Computed values

Q: What does DFT-PBEsol give for the band of the antisymmetric Si-C stretch of CH3 bonded to Si (mixed with the rock of CH3 bonded to Si; skeletal bend at Si bonded to two C, N and O; one mode per cell) at the reacting site after the step O-H* + SiMe3(NEt2) → O-SiMe2(NEt2)* + CH4 on OH-terminated α-cristobalite SiO2(101) with 4.9 single Si-OH groups per nm² (1.6 nm² cell) (remark: the product may have lower forms)?
A: The mean bond distance of the stretching bonds is 1.859 Å.

Task: estimate the DFT-PBEsol result for the band of the C-H stretch of CH bonded to two C (5 modes per cell) at the reacting site after the step N-H* + SiPh(OMe)3 → N-SiPh(OMe)2* + MeOH on β-Si3N4(0001) with NH2 and NH coverages of 6.0 and 6.0 nm⁻² (1.5 nm² cell) (remark: the product may have lower forms).
Answer: mean bond distance of the stretching bonds 1.097 Å